formula, case, theory, remark, "free-surface segregation energy from an interstitial site in bulk TiSi2 (negative if bound), solute on the TiSi2 fracture surface [eV]"
interstitial C at the metastable form of the coincidence interface of C54 TiSi2(001) with N-terminated TiN(111), "1 solute per 1.38 nm², 7:19 surface-cell coincidence, twist 4.2°, TiN strain -3.1% and -3.6%, axes set so that a < b < c", DFT (r2SCAN), "not checked against measurements; an idealized interface, with no sites tried inside the TiN; the clean interface may be only metastable; on the faces it's nearly two separate defects; the fracture surfaces are metastable; the host has moments that may be an artifact; the conductor would break within itself first", -3.46
interstitial H at the metastable form of the coincidence interface of C54 TiSi2(001) with N-terminated wurtzite AlN(000-1), "one solute atom per 0.79 nm², matched at 4:9 surface cells, rotated by 0.1°, AlN strained by 2.5% and 1.9%, with a the shortest axis and c the longest", DFT (r2SCAN), "not checked against measurements; an idealized interface, with no sites tried inside the AlN; the clean interface may be only metastable; the conductor would break within itself first; the fracture surfaces are metastable", -1.14